According to HSE06 with spin–orbit coupling, mobile electrons in Nb₂Co₂GaBi (I4̄2d, tetragonal) has a highest power factor over relaxation time (300 K) of 12 ×10¹⁰ W/(m K² s), a highest power factor over relaxation time (600 K) of 30 ×10¹⁰ W/(m K² s) and a highest power factor over relaxation time (900 K) of 54 ×10¹⁰ W/(m K² s).
At the r2SCAN with hybrid band edges level, an amorphous Al₀.₇Ta₀.₃O₁.₈/4H-SiC stack (remark: a learned potential made the glass; this method failed a lab check: barrier for electrons) shows an electron barrier of 0.789 eV.
According to r2SCAN with HSE06 band edges, Nb on Li's site in ilmenite-type LiNbO3 (R-3) (in the growth that favours it most) (remark: further charges may be stable) has a formation energy with Fermi level at valence band top (charge -2) of 11.70 eV, a formation energy with Fermi level at valence band top (charge -3) of 16.55 eV and a formation energy with Fermi level at valence band top (charge -4) of 21.58 eV.
According to r²SCAN, Hf₃Fe₂Pd (P4/mmm, tetragonal) has a magnon bandwidth of 723 meV, a spin wave stiffness of 1540 meV Å² and an exchange stiffness of 9.8 pJ/m.
According to r²SCAN, Ir₄InSb₁₂ (Im3̄, cubic) has a field gradient Vzz (Ir) of -2.08 ×10²¹ V/m², a field gradient's asymmetry (Ir) of 0.00, a quadrupole coupling size (Ir) of 41.0 MHz and a highest NQR line (Ir) of 20.5 MHz.
At the r2SCAN+rVV10 with HSE06 band edges level, zirconium dodecaboride (100) deposited on GST124(0001) (remark: this method failed a lab check: a barrier's change between two metals on one substrate) shows an electron barrier of -0.03 eV and a hole barrier of 0.16 eV.
At the r2SCAN with HSE06 band edges level, Cr on Ge's site in beta-Ge3N4 (P63/m) (in equilibrium with the phases into which the crystal would decompose) shows a formation energy with Fermi level at valence band top (charge +2) of -0.03 eV and a formation energy with Fermi level at valence band top (charge +1) of 0.19 eV.
At the r²SCAN level, 197Au Mössbauer spectroscopy of Ba₂AuZn₄Ga₃ (P4̄m2, tetragonal) shows a quadrupole splitting (Au) of 2.89 mm/s, a field gradient Vzz (Au) of 27.3 ×10²¹ V/m² and a field gradient's asymmetry (Au) of 0.00.